Computed values

## MoPtTi₃ (No. 63)
r²SCAN results
volume: 15.6 Å³ per atom

## Co3GeSe5 (P2/m)
r²SCAN results
volume: 16.7 Å³ per atom

## Li₂MnO₈RaV₂ (No. 147)
r2SCAN+U results
distance to the next valence band of its spin: 0.00 eV

## FeGdKO₃ (No. 63)
r2SCAN+U shifted to the HSE06 gap results
calculated onset above band gap: 0.85 eV
onset of direct absorption at 10 per μm: 4.52 eV
direct absorption at 589 nm: 0.00 per μm
efficiency of an ideal solar cell 0.5 μm thick by direct absorption: 3.2 %